[r2SCAN] titanium silicide Ti5Si3 in P6_3/mcm, Pt solute, rich limits from the elemental reference phases or the onset of spontaneous vacancy formation, neglecting secondary compound phases (remark: this method missed its lab check; a lower electronic state may exist; this route is in doubt): equilibrium Ea for Ti-vacancy-assisted diffusion from the ground-state site, Ti-rich = 7.32 eV, activation energy for Ti-vacancy-mediated diffusion at equilibrium under Si-rich conditions, referenced to the most stable site = 3.88 eV
[PBEsol on r2SCAN geometries] titanium boride TiB2 in P6/mmm, Ag solute, rich limits from the elemental reference phases or the onset of spontaneous vacancy formation, neglecting secondary compound phases (remark: the same calculation in r2SCAN missed its lab check; may not be converged with the cell's size; this route is in doubt): equilibrium Ea for Ti-vacancy-assisted diffusion from the ground-state site, Ti-rich = 12.01 eV, activation energy for Ti-vacancy-mediated diffusion at equilibrium under B-rich conditions, referenced to the most stable site = 7.39 eV